Simulation summary

At the harmonic phonons (r2SCAN, with PBEsol+U's Born charges) level, Li2Ni19Si6O32 in R3m shows a phonon zero-point energy computed with the r2SCAN functional of 75.1 meV per atom, a maximum phonon frequency (r2SCAN) of 1028 cm-1, a softest cell-doubling zone-boundary phonon in r2SCAN (imaginary frequencies given as negative) of 37 cm-1 and an edge wavenumber ratio ν_high/ν_low for the first gap in the r2SCAN lattice vibration spectrum (1 in the absence of a gap) of 1.05.
At the harmonic phonons (r2SCAN, with PBEsol+U's Born charges) level, EuF8HfLi2 in #82 shows a phonon zero-point energy computed with the r2SCAN functional of 53.2 meV per atom, a maximum phonon frequency (r2SCAN) of 570 cm-1, a softest cell-doubling zone-boundary phonon in r2SCAN (imaginary frequencies given as negative) of 39 cm-1, an edge wavenumber ratio ν_high/ν_low for the first gap in the r2SCAN lattice vibration spectrum (1 in the absence of a gap) of 1.02, a one-dimensional root-mean-square displacement of lithium at 0 K from r2SCAN of 0.0839 Å and a mean vibration frequency of lithium atoms with the r²SCAN meta-GGA of 386 cm-1.
According to harmonic phonons (r2SCAN, with PBEsol+U's Born charges), GaLi5Ni4O12Ti2 in #5 has a phonon zero-point energy computed with the r2SCAN functional of 66.8 meV per atom, a maximum phonon frequency (r2SCAN) of 702 cm-1, a softest cell-doubling zone-boundary phonon in r2SCAN (imaginary frequencies given as negative) of 64 cm-1, an edge wavenumber ratio ν_high/ν_low for the first gap in the r2SCAN lattice vibration spectrum (1 in the absence of a gap) of 1 and a r2SCAN harmonic volumetric specific heat at 298 K of 3.63 MJ/(m³·K).